DFT results

CsUO2(SeO3)Cl (space group P21/c), (010) surface, ending in Cl over O, O, USe, 2 O and O, from the bulk band edges; HSE06; EA 5.5 eV
orthorhombic Ta$_2$Pd$_3$Se$_8$ (space group Pbam), hole trapped by its own lattice distortion; r2SCAN (remark: no self-trapped carrier was found); polaron stabilization energy 0.00 eV